Computed values

1. pristine TiN(100) surface, etch step *Ti + *NH2 + HF(g) → *Ti-F + NH3(g) (HF turning NH2 into NH3; once the site has reacted with 2 HF), 1.16 nm² cell: rev-vdW-DF2//r2SCAN+rVV10 (remark: not checked against measurements; other bonds change too) ΔE (separated reactants → separated products, best site) -0.67 eV
2. ZnSe (F-43m) with Na on 1.56% of the Zn sites (3.4×10²⁰ cm⁻³), periodic array of neutral dopants, at the undoped r2SCAN lattice, no spin-orbit coupling: r2SCAN meta-GGA (remark: the same calculation in HSE06 missed its lab check) increase in the optical gap ΔEg,opt 0.174 eV, hole optical mass 0.792 m_e, bare plasma energy 0.773 eV